[DFT-r2SCAN] FrCuGaF6 (space group Imma): electron mass (along a) = 4.8 m_e, electron mass (along b) = 41 m_e, electron mass (along c) = 46 m_e
[r2SCAN+rVV10] LuGaSe2 (space group #166): electron mass (in the ab plane) = 0.38 m_e, electron mass (along c) = 1.5 m_e
[DFT-r2SCAN] Rb2SiH2F4 (space group #12): electron mass (along b) = 0.95 m_e, electron mass (at 8° from the normal to the bc plane) = 0.96 m_e, electron mass (at 8° from c) = 2.8 m_e
[DFT-r2SCAN] RuMo2S4 (space group #2): electron mass (at 7° from c) = 0.29 m_e, electron mass (at 9° from a) = 0.95 m_e, electron mass (at 9° from the normal to the ac plane) = 3.3 m_e
[DFT-r2SCAN] Ag3CuSe2 (space group Ibam): electron mass (along b) = 0.13 m_e, electron mass (along c) = 0.24 m_e, electron mass (along a) = 0.70 m_e
[r2SCAN+U+rVV10] Mn3Ga2Cl8 (space group C2/m): electron mass (at 2° from the normal to the ab plane) = 3.9 m_e, electron mass (at 2° from a) = 7.5 m_e, electron mass (along b) = 16 m_e
[r2SCAN+U] alluaudite-type AgNi3(HPO4)2(PO4): electron mass (at 8° from the normal to the bc plane) = 12 m_e
[r2SCAN+U] Ag2Ni3Cl8 (space group #12): electron mass (along c) = 2.8 m_e, electron mass (along b) = 3.2 m_e